First-principles data

crystal	functional	remark	reaction enthalpy at 298 K [kJ/mol]
gas-phase reaction WHCl3 → WCl2 + HCl	CCSD(T)//PBE0-D3(BJ)	not checked against measurements; a ground state's spin is unsure	268.6